Simulation summary

Formula & Case & Functional & Proportion of Si 3p character in the vertically ionised molecular orbital [%] & Proportion of La 5d character in the vertically ionised molecular orbital [%] & Proportion of C 2p character in the vertically ionised molecular orbital [%] & Proportion of Si 3s character in the vertically ionised molecular orbital [%] & Proportion of H 1s character in the vertically ionised molecular orbital [%] & Proportion of La 6s character in the vertically ionised molecular orbital [%] \\
\hline
gaseous La(SiMe3)Cl2 & name: dichloro(trimethylsilyl)lanthanum & ωB97M-V//ωB97X-D3(BJ) & 46 & 17 & 10 & 8 & 6 & 4 \\